Simulation summary

formula	symmetry	system	functional	remark	change in unrelaxed cleavage energy per Bi atom with respect to the pristine crystal [eV]	rigid-block cohesive strength estimated at the separation of maximum traction in r2SCAN [GPa]	relative change in peak traction compared with the pure crystal, estimated at the r2SCAN peak opening [%]
cubic Cu	Fm-3m	cleavage along a (111) plane doped with Bi at Cu sites, 2.01 Bi per nm² or 1 per 9 primitive cells of the plane, neutral cell, cut between atomic planes 2.06 Å apart	RPBE on rescaled r²SCAN geometries	not checked against measurements	-1.44	14.4	-17.1